Calculated properties

| compound | system | method | E_def,surf [eV] | E(adsorbate in adsorbed geometry) − E(relaxed free adsorbate) [eV] | interaction energy of the deformed adsorbate and surface [eV] | adsorption energy contribution from nonlocal vdW correlation [eV] |
|---|---|---|---|---|---|---|
| tricarbonyl(1,3-cyclohexadiene)ruthenium adsorbed on bare TiN(100) | adsorbed as the whole molecule, 0.86 per square nanometre | r2SCAN+rVV10 | 1.06 | 1.30 | -3.97 | -0.74 |